DFT results

- AcHf2N3 (P-3m1): r²SCAN formation energy per atom -1.69 eV per atom
- Ni11CuSn2Te2Se2 (P4mm): r²SCAN formation energy per atom -0.16 eV per atom
- NiPS3 (C2/m): r2SCAN+rVV10 formation energy per atom -0.43 eV per atom
- Ba32Y15CuO48F16 (Cm): r²SCAN formation energy per atom -3.41 eV per atom
- VBO4 (P3121): r²SCAN formation energy per atom -2.50 eV per atom
- Pb2Se3 (C2/m): r2SCAN+rVV10 formation energy per atom -0.42 eV per atom
- RbNb4O10 (C2/m): r²SCAN formation energy per atom -2.80 eV per atom
- LaBiO2Te (Cmcm): r2SCAN+rVV10 formation energy per atom -2.18 eV per atom
- Sr5As2O8 (Pmn21): HSE formation energy per atom -2.39 eV per atom
- HgSe (P1): r2SCAN+rVV10 formation energy per atom -0.21 eV per atom [expt.: HgSe (F-43m): formation enthalpy = -43.3 kJ/mol, or -0.224 eV/atom]
- Bi3Zn2Ta3O14 (R-3m): HSE formation energy per atom -2.06 eV per atom
- NaNbO3 (P2/c): r²SCAN formation energy per atom -2.66 eV per atom [expt.: NaNbO3 (orthorhombic, Pbcm): formation enthalpy = -1287 kJ/mol (298 K)]
- Tl2Se (P-3m1): r2SCAN+rVV10 formation energy per atom -0.41 eV per atom [expt.: Tl2Se (phase not stated): formation enthalpy = -22.12 kcal/mol (298 K)]
- GeAs (C2/c): r²SCAN formation energy per atom -0.05 eV per atom
- Co5Ge (Cmme): r²SCAN formation energy per atom 0.03 eV per atom
- Cu2Ga2Te3Se (C2): r2SCAN+rVV10 formation energy per atom -0.37 eV per atom
- CaBe8N6 (R-3): r²SCAN formation energy per atom -1.02 eV per atom
- BaSr(O2)2 (P4/mmm): HSE formation energy per atom -1.88 eV per atom
- CeTi14Sn4TcO40 (P-1): r²SCAN formation energy per atom -2.92 eV per atom
- Y6HfTcSi8O28 (P1): r²SCAN formation energy per atom -3.28 eV per atom
- KPb2V3O12 (R-3c): r2SCAN+U formation energy per atom -1.92 eV per atom
- MnTiO4 (P21/m): r2SCAN+U formation energy per atom -2.53 eV per atom
- NH4TlGe2Cl6 (P21): r2SCAN+rVV10 formation energy per atom -0.90 eV per atom
- tetragonal TlInSe2 (I4/mcm): r²SCAN formation energy per atom -0.68 eV per atom
- Ba2SrGe2Si2Se (Ima2): r2SCAN+rVV10 formation energy per atom -1.00 eV per atom
- Ca2Y2HfSi3O13 (P21/m): r²SCAN formation energy per atom -3.49 eV per atom
- Fe2Ge (Pbcm): r²SCAN formation energy per atom 0.04 eV per atom
- CsSc4Ir12Zn2Ge2 (I4/mmm): r²SCAN formation energy per atom -0.55 eV per atom
- Pt15TcS16 (C2/m): r2SCANh formation energy per atom -0.52 eV per atom
- Ba5Bi3 (P63/mcm), no spin: r2SCAN+rVV10 formation energy per atom -1.13 eV per atom
- RuGa3 (P42/mnm): r²SCAN formation energy per atom -0.40 eV per atom
- AgIn27As27I (R3): HSEsol formation energy per atom -0.29 eV per atom